{"formula": "alpha-titanium", "sg": "#194", "xc": "r²SCAN", "E_f [eV/atom]": 0.02}
{"formula": "triclinic C20H36Cl2CuN12O8", "sg": "#2", "xc": "r2SCAN+rVV10", "electric field gradient Vzz at Cu [×10²¹ V/m²]": -7.23, "asymmetry parameter of the electric field gradient at Cu": 0.11, "size of the Cu NMR quadrupolar coupling CQ [MHz]": 38.5, "position of the highest-frequency peak in the copper NQR spectrum [MHz]": 19.3, "electric field gradient Vzz at Cl [×10²¹ V/m²]": 0.51, "asymmetry parameter of the electric field gradient at Cl": 0.73}